First-principles data

Ta5N6 [P63/mcm], F trapped at a vacancy of N, F next to 4 Ta and 4 N
functional: r²SCAN
remark: not checked against measurements; the real crystal is probably full of vacancies, unlike this ideal one
binding energy of interstitial F to the vacancy (positive if they attract, without zero-point energy): 2.67 eV
binding energy of interstitial F to the vacancy (positive if they attract, with zero-point energy): 2.69 eV

MoN (molybdenum mononitride) [Pnma], one F atom captured by the N monovacancy, fluorine with 6 Mo and 2 N in its coordination shell
functional: RPBE on rescaled r²SCAN geometries
remark: not checked against measurements
binding energy of interstitial F to the vacancy (positive if they attract, without zero-point energy): 3.31 eV
binding energy of interstitial F to the vacancy (positive if they attract, with zero-point energy from r2SCAN): 3.34 eV